Calculated properties

rev-vdW-DF2//r2SCAN+rVV10 gives the reaction O-SiMe2(NMe2)* + H2O → O-SiMe2(OH)* + HNMe2 (co-reactant's ligand exchange; following O-H* + SiMe2(NMe2)2 → O-SiMe2(NMe2)* + HNMe2; the grafted Si is bonded to one O of the surface) on amorphous SiO2 with 4.1 OH/nm² (1.45 nm² cell) (remark: r2SCAN+rVV10 missed its lab check on barriers; a higher saddle may lie on the way; one patch of a glass that a learned potential made; the saddle covers only a later part of the step) an Ea (relative to the adsorbed state) of 0.74 eV, a relative energy of the transition state (zero = separated reactants) of 0.21 eV, an activation energy of the reverse reaction starting from the adsorbed products of 0.89 eV and an Ea,overall incl. desorption (largest energy increase from any state to a later one) of 0.74 eV.

HSE06-D3(BJ)//r2SCAN+rVV10 gives the etch step *AlCl + *O + HF(g) + HF(g) → *AlCl-F + *O-H + HF(g) (HF splitting its H-F bond over AlCl and O, with a second HF as the proton's relay) on chlorinated (0001) surface of α-Al2O3 bearing 5.1 terminal chlorine atoms and 5.1 bridging OH groups per square nanometer (1.37 nm² cell) (remark: not checked against measurements; a higher saddle may lie on the way; the saddle covers only a later part of the step) a barrier height above the first point on the reaction path of 0.21 eV, a transition state energy ETS referenced to the free reactants of -0.51 eV and an effective activation energy Ea,eff (largest rise from any state to any subsequent state, desorption included) of 0.45 eV.

r2SCAN+rVV10 gives the reaction H* + H* → H2(g) (recombinative desorption) at an adatom and the nearest rest atom (Ge-H and Ge-H) on otherwise clean germanium(111)-2×2 with adatoms (1.66 nm² cell) (remark: this method missed its lab check on barriers; other bonds change too) an Ea of 1.41 eV and an activation energy of the reverse reaction starting from the adsorbed products of 0.87 eV.

rev-vdW-DF2//r2SCAN+rVV10 gives the reaction H* + H* → H2(g) (recombinative desorption) at the two atoms of one dimer (Ge-H and Ge-H) on otherwise clean silicon (001)-(2×1) surface (2.36 nm² cell) (remark: r2SCAN+rVV10 missed its lab check on barriers; a higher saddle may lie on the way; other bonds change too; the surface rearranged as it relaxed) an Ea of 1.79 eV and an activation energy of the reverse reaction starting from the adsorbed products of 0.90 eV.

r2SCAN+rVV10 predicts that the reaction SiH2* → SiH* + H* (decomposition of an adsorbed fragment; the group's H moves to a surface Si atom that is bonded to its site) bridging neighbouring atoms of two dimers in one row (Si and Si) on otherwise clean Si(001)-2×1, with one C atom in the nearest like top site that isn't bonded to the site (2.36 nm² cell) (remark: this method missed its lab check on barriers; a state with two lone dangling bonds may have a lower, spin-polarized form) has an Ea of 0.95 eV and a reverse barrier of 0.93 eV.

HSE06-D3(BJ)//r2SCAN+rVV10 predicts that the reaction O-H* + SiMe3(NMe2) → O-SiMe3* + HNMe2 (first ligand exchange) on Si(111), with one OH on each top Si atom (1.15 nm² cell) (remark: r2SCAN+rVV10 missed its lab check on barriers) has an Ea (relative to the adsorbed state) of 0.54 eV, a relative energy of the transition state (zero = separated reactants) of -0.21 eV, an activation energy of the reverse reaction starting from the adsorbed products of 1.12 eV and an Ea,overall incl. desorption (largest energy increase from any state to a later one) of 0.54 eV.

r2SCAN+rVV10 gives the etch step *Hf + *OH + HI(g) → *Hf-I + H2O(g) (HI turning OH into H2O) on amorphous HfO2 with an OH coverage of 6.7 nm⁻² (1.19 nm² cell) (remark: not checked against measurements; no saddle was found; one patch of a glass that a learned potential made) a forward activation energy, relative to the initial state (IS) of 0.00 eV and an Ea,overall (largest rise from any state to a later one, incl. desorption) of 0.85 eV.

RPBE//r2SCAN+rVV10 gives the etch step *AlBr + *Br → AlBr2(g) (the Al is an adatom, and takes Br from the terrace) on Al(111) with 3.6 Br per nm² on its terrace (1.10 nm² cell) (remark: not checked against measurements; another form of the site takes a further ligand with no barrier; the saddle may be that of another motion) a forward activation energy, relative to the initial state (IS) of 0.05 eV and an Ea,rev (from the adsorbed products) of 0.36 eV.